[DFT-PBEsol] CdMnSeTe (R3m, No. 160), uniaxially strained by -1% along [0001] (remark: not the ground state): net magnetic moment = 1.25 μB/atom
[DFT-r2SCAN] TiTaO4 (Cmmm, No. 65): net magnetic moment = 0.13 μB/atom
[PBEsol+U] MnFeAs2O6 (Cm, No. 8): net magnetic moment = 0.90 μB/atom
[PBE+U] GdFe4B4 (P42/n, No. 86): net magnetic moment = 0.68 μB/atom
[DFT-r2SCAN] SmSbTe (P4/nmm), +2.25% shear strain between [110] and [001]: net magnetic moment = 1.75 μB/atom
[PBE+U] RbV3P5O19 (P1, No. 1): net magnetic moment = 0.04 μB/atom
[DFT-PBE] RhCo (P-6m2, No. 187), (0001)-plane biaxial strain: +2%: net magnetic moment = 1.20 μB/atom
[DFT-r2SCAN] L12 Ni3Pt (Pm-3m): net magnetic moment = 0.71 μB/atom; vs lab value: saturation moment per atom 0.38 μB (Cu3Au type (L1_2), ordered, annealed, ordered; extrapolated to 0 K)
[DFT-PBE] Mn2PdZn (P4/mmm, No. 123), (001) plane strained biaxially by +2.4%, remaining dimensions unchanged (remark: not the ground state): net magnetic moment = 1.99 μB/atom
[DFT-PBE] Ti3MoRuCo (P4mm, No. 99), (001)-plane biaxial strain: -1%: net magnetic moment = 0.05 μB/atom
[DFT-r2SCAN] CrFePtPd (Pmm2, No. 25): net magnetic moment = 0.00 μB/atom
[PBE+U] Cu3NiO3 (R-3c): net magnetic moment = 0.22 μB/atom